DFT (r2SCAN) predicts that Zr3C [R3, No. 146] has a total magnetic moment per atom of 0.00 Bohr magnetons per atom.
DFT (r2SCAN) predicts that BaMg2Sc2N4 [P4/m] has a total magnetic moment per atom of 0.00 Bohr magnetons per atom.
r²SCAN+U gives HgNi8O9 [R-3m, No. 166] a total magnetic moment per atom of 0.00 Bohr magnetons per atom.
DFT (r2SCAN) gives ScNb2Se [P4/nmm, No. 129] a total magnetic moment per atom of 0.00 Bohr magnetons per atom.
DFT (r2SCAN) gives CrFePtCu [P-1, No. 2] a total magnetic moment per atom of 0.00 Bohr magnetons per atom.
DFT (r2SCAN) predicts that Fe5N [Pbam, No. 55] has a total magnetic moment per atom of 2.26 Bohr magnetons per atom.
r²SCAN+rVV10 gives Pd3SnO5 [C2/c, No. 15] a total magnetic moment per atom of 0.00 Bohr magnetons per atom.
r²SCANh gives zinc tungsten oxide [P2/c, No. 13] a total magnetic moment per atom of 0.00 Bohr magnetons per atom.
DFT (r2SCAN) predicts that NdHfAl2 [Cmcm, No. 63] (remark: 4f moments left out; the magnetic order is undecided) has a total magnetic moment per atom of 0.00 Bohr magnetons per atom.
r²SCAN+rVV10 predicts that V3NiSb5 [P1, No. 1] has a total magnetic moment per atom of 0.00 Bohr magnetons per atom.
DFT (r2SCAN) predicts that V3Mn4Ga [Im-3m, No. 229] has a total magnetic moment per atom of 0.50 Bohr magnetons per atom.
DFT (r2SCAN) gives ZrMoBC [Cmcm, No. 63] a total magnetic moment per atom of 0.00 Bohr magnetons per atom.
r²SCAN+U predicts that alpha-copper(II) orthovanadate [P-1, No. 2] has a total magnetic moment per atom of 0.00 Bohr magnetons per atom.
r²SCAN+rVV10 gives ZnGaSnSb3 [Cc, No. 9] a total magnetic moment per atom of 0.00 Bohr magnetons per atom.
hybrid DFT (HSE06) gives Mo2SiO5 [I41/amd] a total magnetic moment per atom of 0.00 Bohr magnetons per atom.
r²SCAN+rVV10 predicts that Ti2SeS2 [C2/m] has a total magnetic moment per atom of 0.00 Bohr magnetons per atom.
DFT (r2SCAN) predicts that Sr4FeCuZn2Ge4 [P3m1, No. 156] has a total magnetic moment per atom of 0.00 Bohr magnetons per atom.
r²SCAN+rVV10 predicts that Li2SnTe3 [Cmc21] has a total magnetic moment per atom of 0.00 Bohr magnetons per atom.
DFT (r2SCAN) predicts that YIn4N5 [Cmc21, No. 36] has a total magnetic moment per atom of 0.00 Bohr magnetons per atom.
DFT (r2SCAN) predicts that Si4CN4 [P21, No. 4] has a total magnetic moment per atom of 0.00 Bohr magnetons per atom.
DFT (r2SCAN) gives Be3Sc2Hf3O12 [Ia-3d] a total magnetic moment per atom of 0.00 Bohr magnetons per atom.
r²SCAN+rVV10 predicts that Fe3Ni3Sb4 [C2/m] (remark: the magnetic order is undecided) has a total magnetic moment per atom of 0.80 Bohr magnetons per atom.
DFT (r2SCAN) predicts that Au6AlSi [P-1, No. 2] has a total magnetic moment per atom of 0.00 Bohr magnetons per atom.
DFT (r2SCAN) gives CrAgGe2 [C2/m, No. 12] (remark: the magnetic order is undecided) a total magnetic moment per atom of 0.00 Bohr magnetons per atom.